Computed values

Within transition-state theory on ωB97M-V//r2SCAN+rVV10, H2 adsorbed on a full inhibitor layer of methanesulfonic acid (bound by MeSO3H + OH* → CH3SO3* + H2O; 3.4 per nm²) on amorphous SiO2 with 4.1 OH per nm² (1.45 nm² cell) (remark: r2SCAN+rVV10 missed its lab check on layers' densities and losses; one patch of a glass that a learned potential made; the slab has a lower form) is found to have a molecular desorption activation energy from the local Arrhenius slope at 250 °C of 0.03 eV, a log10 of the molecular desorption rate constant in s⁻¹ at 150 °C of 12.4, a log10 of the molecular desorption rate constant in s⁻¹ at 250 °C of 12.5, a log10 of the molecular desorption rate constant in s⁻¹ at 350 °C of 12.5 and a log10 of the molecular desorption rate constant in s⁻¹ at 450 °C of 12.6.
Within transition-state theory on HSE06-D3(BJ)//r2SCAN+rVV10, hexanethiol adsorbed on amorphous HfO2 with 6.7 OH/nm² (1.19 nm² supercell) (remark: not checked against measurements; one patch of a glass that a learned potential made) is found to have a molecular desorption activation energy from the local Arrhenius slope at 250 °C of 1.35 eV, a log10 of the molecular desorption rate constant in s⁻¹ at 150 °C of 2.1, a log10 of the molecular desorption rate constant in s⁻¹ at 250 °C of 5.2, a log10 of the molecular desorption rate constant in s⁻¹ at 350 °C of 7.2 and a log10 of the molecular desorption rate constant in s⁻¹ at 450 °C of 8.7.
Bis(ethylcyclopentadienyl)ruthenium adsorbed on a full inhibitor layer of diethyl sulfide (bound by Et2S → C2H5S* + C2H5*; 2.5 per nm²) on clean (0001) surface of ruthenium (1.57 nm² supercell) was studied in transition-state theory on r2SCAN+rVV10 (remark: not checked against measurements; with estimated vibrations), where its molecular desorption activation energy from the local Arrhenius slope at 250 °C equals 0.69 eV, its log10(ν_des / s⁻¹) for desorption of the intact molecule at 250 °C equals 18.2, its log10 of the molecular desorption rate constant in s⁻¹ at 150 °C equals 10.0, its log10 of the molecular desorption rate constant in s⁻¹ at 250 °C equals 11.6 and its log10 of the molecular desorption rate constant in s⁻¹ at 350 °C equals 12.7.
Tricarbonyl(cycloheptatriene)molybdenum adsorbed on a full inhibitor layer of butanal (bound by butanal → C4H8O*; 0.9 per nm²) on a-Si3N4 slab terminated by NH2 (4.3 nm⁻²) and NH (4.3 nm⁻²) (1.16 nm² supercell) was studied in transition-state theory on rev-vdW-DF2//r2SCAN+rVV10 (remark: not checked against measurements; one patch of a glass that a learned potential made; the slab has a lower form; with estimated vibrations), where its molecular desorption activation energy from the local Arrhenius slope at 250 °C equals 0.70 eV, its log10 of the molecular desorption rate constant in s⁻¹ at 150 °C equals 9.5, its log10 of the molecular desorption rate constant in s⁻¹ at 250 °C equals 11.2 and its log10 of the molecular desorption rate constant in s⁻¹ at 350 °C equals 12.2.
(cyclopentadienyl)tris(dimethylamido)hafnium adsorbed on TiN (100), bare (1.16 nm² supercell) was studied in transition-state theory on rev-vdW-DF2//r2SCAN+rVV10 (remark: not checked against measurements; crowded by its periodic images), where its molecular desorption activation energy from the local Arrhenius slope at 250 °C equals 1.53 eV, its log10 of the molecular desorption rate constant in s⁻¹ at 150 °C equals 5.0, its log10 of the molecular desorption rate constant in s⁻¹ at 250 °C equals 8.5, its log10 of the molecular desorption rate constant in s⁻¹ at 350 °C equals 10.8 and its log10 of the molecular desorption rate constant in s⁻¹ at 450 °C equals 12.5.
Within transition-state theory on r2SCAN+rVV10, HfCl4 adsorbed on a full inhibitor layer of ethanol (bound by EtOH + OH* → C2H5O* + H2O; 5.4 per nm²) on amorphous Al2O3 with 7.2 OH/nm² (1.11 nm² supercell) (remark: not checked against measurements; one patch of a glass that a learned potential made; the slab has a lower form; with estimated vibrations) is found to have a molecular desorption activation energy from the local Arrhenius slope at 250 °C of 0.89 eV, a log10(ν_des / s⁻¹) for desorption of the intact molecule at 250 °C of 17.0, a log10 of the molecular desorption rate constant in s⁻¹ at 150 °C of 6.4, a log10 of the molecular desorption rate constant in s⁻¹ at 250 °C of 8.5 and a log10 of the molecular desorption rate constant in s⁻¹ at 350 °C of 9.8.
Butylphosphonic acid adsorbed on clean (110) surface of tungsten (1.13 nm² supercell) was studied in transition-state theory on rev-vdW-DF2//r2SCAN+rVV10 (remark: this method missed its lab check on desorption), where its molecular desorption activation energy from the local Arrhenius slope at 250 °C equals 1.71 eV, its log10 of the molecular desorption rate constant in s⁻¹ at 150 °C equals -0.9, its log10 of the molecular desorption rate constant in s⁻¹ at 250 °C equals 3.0, its log10 of the molecular desorption rate constant in s⁻¹ at 350 °C equals 5.6 and its log10 of the molecular desorption rate constant in s⁻¹ at 450 °C equals 7.5.